Compound	Symmetry	Method	ΔHf [eV atom⁻¹]
LiYI4	P-1	r²SCAN+D3(BJ)	-1.80
CuIn3	P3m1	PET-MAD-S 1.6 (machine-learned potential)	0.09